Simulation summary

Be2Cd2SeTe3 in Fmm2 by mBJ (remark: doubtful) → conduction-band effective mass 0.27 m₀
trigonal CsRbLiGaH<sub>6</sub> in P3m1, #156 by mBEEF → conduction-band effective mass 0.44 m₀
orthorhombic ordered Hf<sub>0.5</sub>Ti<sub>0.5</sub>Se<sub>2</sub> in Pmn2<sub>1</sub>, #31 by GAM (remark: doubtful: the gap is so narrow that the bands may be inverted) → conduction-band effective mass 0.63 m₀
CsNaS in R-3m by HSE → conduction-band effective mass 0.37 m₀
trigonal RbPdO<sub>6</sub>Br in P312, #149 by GGA-PBEsol → conduction-band effective mass 1.91 m₀
monoclinic Cd<sub>3</sub>AlGa<sub>2</sub>Sb<sub>3</sub>Te<sub>3</sub> in Cm, #8 by HSE → conduction-band effective mass 0.06 m₀
trigonal Hf<sub>3</sub>Si<sub>5</sub>C<sub>8</sub> in P3m1, #156 by AK13 → conduction-band effective mass 0.49 m₀
Cd4Zn3S7 in R3m by r²SCAN → conduction-band effective mass 0.17 m₀